Simulation summary

| crystal | space group | method | result |
|---|---|---|---|
| NaAgPtF6 | P-31c | DFT-r2SCAN | average Na Bader charge 0.91 e; average Ag Bader charge 0.89 e; average Pt Bader charge 1.99 e; average F Bader charge -0.63 e |
| Ca3LaIn2 | Pmc21 | DFT-r2SCAN | average Ca Bader charge 1.26 e; average La Bader charge 1.03 e; average In Bader charge -2.41 e |